DFT results

hexagonal CrTaGe(10-10) surface [No. 189], slab thickness = 5.8 Å | GGA-PBEsol | total magnetic moment per atom: 0.46 μB per atom
NbMoIr3Co3 [Amm2] | GGA-PBEsol | total magnetic moment per atom: 0.07 μB per atom
cubic PdCu<sub>4</sub>O<sub>8</sub> [No. 216] | GGA-PBEsol | total magnetic moment per atom: 0.28 μB per atom
MnGe2 [Fmmm] | r²SCAN | total magnetic moment per atom: 0.96 μB per atom
Fe3Pt [R-3m], (0001) surface, 5.2 Å film | r²SCAN | total magnetic moment per atom: 2.31 μB per atom
InRh<sub>2</sub>Ta<sub>2</sub>, film, in (001) orientation,, thickness t ≈ 8 Å (ordered-cell indices), V substitution at the outermost Ta sites | r²SCAN | total magnetic moment per atom: 0.99 μB per atom
monoclinic Cu<sub>2</sub>PbSr<sub>3</sub>O<sub>6</sub> [No. 5] | r²SCAN | total magnetic moment per atom: 0.00 μB per atom
rhombohedral MnAgSe<sub>2</sub> [No. 160] | HSE (remark: not the ground state) | total magnetic moment per atom: 1.00 μB per atom